Computed values

Within DFT-HSE06, a Ca interstitial defect in bromellite (beryllium monoxide) (most stable configuration on the diffusion path) (remark: depends on the cell's size; not checked against measurements) is found to have a lowest principal value of the defect elastic dipole, q = +2, Fermi energy at the valence-band maximum (expansion positive) of 28.3 eV, an intermediate principal value of the elastic dipole tensor (positive = expansive) for charge state +2, Fermi level at the VBM of 30.2 eV and an elastic dipole tensor, max. principal value (q = +2, E_F at VBM, > 0 for expansion) of 41.2 eV. A S interstitial defect in MgO (magnesium monoxide) [Fm-3m] (most stable configuration on the diffusion path) was studied in DFT-PBEsol (remark: a rival form or path lies close; not checked against measurements), where its algebraically smallest eigenvalue of P_ij, the elastic dipole tensor, in the 0 charge state (positive if the crystal expands) equals 24.4 eV, its middle principal value of the elastic dipole tensor P_ij at q = 0 (positive = expands the crystal) equals 27.2 eV and its highest principal component of the elastic dipole tensor, P_max (charge state 0, positive for expansion of the host) equals 36.7 eV. A pair made of a missing Al atom and a substitutional Hf impurity at the Al site in theta-aluminum(III) oxide [C2/m] (most stable configuration of each charge state) was studied in DD-r²SCAN (remark: the spin is unsure; the supercell may bias an open shell's anisotropy; not checked against measurements), where its algebraically smallest eigenvalue of P_ij, the elastic dipole tensor, in the 0 charge state (positive if the crystal expands) equals -3.4 eV, its middle principal value of the elastic dipole tensor P_ij at q = 0 (positive = expands the crystal) equals 4.9 eV and its highest principal component of the elastic dipole tensor, P_max (charge state 0, positive for expansion of the host) equals 20.5 eV. Within DFT-r2SCAN, Zn on Ga's site next to a vacancy of O in beta-Ga2O3 [C2/m] (in its lowest form at each charge) (remark: not checked against measurements) is found to have a lowest principal value of the defect elastic dipole, q = +1, Fermi energy at the valence-band maximum (expansion positive) of 1.4 eV, an intermediate principal value of the elastic dipole tensor (positive = expansive) for charge state +1, Fermi level at the VBM of 5.9 eV and an elastic dipole tensor, max. principal value (q = +1, E_F at VBM, > 0 for expansion) of 7.4 eV. Within DFT-r2SCAN, C on P's site next to O on P's site in zinc-blende InP [F-43m] (in its lowest form at each charge) is found to have an algebraically smallest eigenvalue of P_ij, the elastic dipole tensor, in the 0 charge state (positive if the crystal expands) of -17.2 eV, a middle principal value of the elastic dipole tensor P_ij at q = 0 (positive = expands the crystal) of -16.9 eV and a highest principal component of the elastic dipole tensor, P_max (charge state 0, positive for expansion of the host) of -9.4 eV. Within DFT-PBEsol, Ni on Ta's site in rock-salt TaC [Fm-3m] (remark: not checked against measurements) is found to have a minimum principal component of the elastic dipole tensor (positive = expansive) of -2.7 eV, a P_2, elastic dipole tensor eigenvalue with P_1 ≤ P_2 ≤ P_3 (positive for expansion) of -2.7 eV and an elastic dipole tensor, max. principal value (> 0 for expansion) of 1.2 eV. A pair made of a substitutional Pt atom and a substitutional Ga atom in diamond cubic elemental silicon [Fd-3m] (most stable configuration of each charge state) was studied in DD-r²SCAN (remark: the spin is unsure), where its lowest principal value of the defect elastic dipole, q = -1, Fermi energy at the valence-band maximum (expansion positive) equals -6.0 eV, its intermediate principal value of the elastic dipole tensor (positive = expansive) for charge state -1, Fermi level at the VBM equals -4.0 eV and its elastic dipole tensor, max. principal value (q = -1, E_F at VBM, > 0 for expansion) equals 12.0 eV. A pair made of a Si-on-N antisite defect and a substitutional Hf impurity at the Si site in beta-trisilicon tetranitride (most stable configuration of each charge state) was studied in DD-r²SCAN (remark: the supercell may bias an open shell's anisotropy; not checked against measurements), where its lowest principal value of the defect elastic dipole, q = -2, Fermi energy at the valence-band maximum (expansion positive) equals 14.9 eV, its intermediate principal value of the elastic dipole tensor (positive = expansive) for charge state -2, Fermi level at the VBM equals 19.7 eV and its elastic dipole tensor, max. principal value (q = -2, E_F at VBM, > 0 for expansion) equals 39.0 eV. A pair made of a H interstitial defect and a substitutional Ga impurity at the Si site in α-quartz silicon(IV) oxide [P3_221] (most stable configuration of each charge state) was studied in DD-r²SCAN (remark: the supercell may bias an open shell's anisotropy; not checked against measurements), where its lowest principal value of the defect elastic dipole, q = +1, Fermi energy at the valence-band maximum (expansion positive) equals -1.9 eV, its intermediate principal value of the elastic dipole tensor (positive = expansive) for charge state +1, Fermi level at the VBM equals 2.8 eV and its elastic dipole tensor, max. principal value (q = +1, E_F at VBM, > 0 for expansion) equals 4.5 eV. Within DFT-r2SCAN, a pair made of an O self-interstitial and a substitutional Ge impurity at the La site in hexagonal lanthanum sesquioxide [P-3m1] (most stable configuration of each charge state) (remark: not checked against measurements) is found to have a lowest principal value of the defect elastic dipole, q = -1, Fermi energy at the valence-band maximum (expansion positive) of 0.4 eV, an intermediate principal value of the elastic dipole tensor (positive = expansive) for charge state -1, Fermi level at the VBM of 0.9 eV and an elastic dipole tensor, max. principal value (q = -1, E_F at VBM, > 0 for expansion) of 8.0 eV. Be on B's site next to Be on B's site in BN [F-43m] (in its lowest form at each charge) was studied in HSEsol (remark: the pair may not be bound; not checked against measurements), where its lowest principal value of the defect elastic dipole, q = -2, Fermi energy at the valence-band maximum (expansion positive) equals 13.3 eV, its intermediate principal value of the elastic dipole tensor (positive = expansive) for charge state -2, Fermi level at the VBM equals 14.7 eV and its elastic dipole tensor, max. principal value (q = -2, E_F at VBM, > 0 for expansion) equals 15.6 eV. A substitutional Nb impurity at the Ga site in zincblende gallium monophosphide [F-43m] (most stable configuration of each charge state) was studied in DFT-r2SCAN (remark: not checked against measurements), where its lowest principal value of the defect elastic dipole, q = +1, Fermi energy at the valence-band maximum (expansion positive) equals 4.3 eV, its intermediate principal value of the elastic dipole tensor (positive = expansive) for charge state +1, Fermi level at the VBM equals 4.3 eV and its elastic dipole tensor, max. principal value (q = +1, E_F at VBM, > 0 for expansion) equals 6.1 eV. Within DFT-PBEsol, a Ru interstitial defect in rutile tin(IV) oxide [P4_2/mnm] (most stable configuration on the diffusion path) (remark: a rival form or path lies close; the supercell may bias an open shell's anisotropy; not checked against measurements) is found to have a lowest principal value of the defect elastic dipole, q = +2, Fermi energy at the valence-band maximum (expansion positive) of 7.2 eV, an intermediate principal value of the elastic dipole tensor (positive = expansive) for charge state +2, Fermi level at the VBM of 10.2 eV and an elastic dipole tensor, max. principal value (q = +2, E_F at VBM, > 0 for expansion) of 22.9 eV. Within DFT-HSE06, Hf on Sc's site next to a vacancy of Sc in cubic Sc2O3 [Ia-3] (in the lowest form on its migration path) (remark: not checked against measurements) is found to have a lowest principal value of the defect elastic dipole, q = -2, Fermi energy at the valence-band maximum (expansion positive) of 7.1 eV, an intermediate principal value of the elastic dipole tensor (positive = expansive) for charge state -2, Fermi level at the VBM of 7.6 eV and an elastic dipole tensor, max. principal value (q = -2, E_F at VBM, > 0 for expansion) of 15.4 eV.